First-principles data

crystal  theory  surface formation energy [J/m^2]
C15b CaMgNi4(311) surface  r2SCAN  1.47